DFT results

- BaAlNbO5 (C2/c, #15), F_O center, Wyckoff site 8f, x = 0.2, y = 0.43, z = 0.9: r²SCAN with HSE06 band edges (remark: further charges may be stable) emission linewidth at 300 K for hole capture by the 0 charge state 0.71 eV